1. InGaZnO4 (amorphous, quench rate = 3 K/ps), Ga atom (bonded to 5 O; 3.96 Å from the defect) at an O vacancy holding one H (charge -1; as H on metal; the missing O was bonded to 1 In, 1 Ga and 2 Zn; nearest metals Ga at 1.7 Å, Zn at 1.9 Å, In at 2.4 Å, Zn at 2.5 Å and Ga at 3.5 Å): DFT (r2SCAN) (remark: such values missed their lab check; a learned potential made the glass; it may ionize in a larger cell; metals trap two of the electrons, and in HSE06 such forms are almost never as stable as charge +1) nuclear quadrupole coupling constant C_Q of ⁷¹Ga 15.6 MHz, electric-field-gradient (EFG) asymmetry η 0.40
2. amorphous phase of In-Ga-Zn-O with 1:3:2 cation stoichiometry, Ga atom (bonded to 4 O at 1.81 to 1.91 Å) (the higher in coupling of 2 such), sample 5, generated by quenching, no defect introduced: r2SCAN with semicore states (remark: such values missed their lab check; a learned potential made the glass; the sign means little, as η is near 1) nuclear quadrupole coupling constant C_Q of ⁷¹Ga 14.1 MHz